Computed values

monoclinic HfO₂, Al substitutional on Hf next to a W substitutional on Hf, charge -2, spin 3/2, about C1 symmetry, nucleus: Hf with 7 O at 2.03 to 2.27 Å, 3.12 Å from the atom with the most spin
functional: r2SCAN on HSE06 geometries
remark: hardly checked against measurements for such a metal; the isotropic part lacks core polarization
Hf-177 isotropic HFCC: 6.17 MHz
¹⁷⁷Hf dipolar HFC A_dip (A∥ = A_iso + 2A_dip): 0.18 MHz